{"compound": "Y2InSn3", "space_group": "Amm2", "method": "r2SCAN meta-GGA", "volume [Å³/atom]": 26.1}
{"compound": "ErNbN2", "space_group": "P63/mmc", "method": "HSE06 hybrid DFT", "remark": "4f levels left out", "calculated band gap [eV]": 0.48}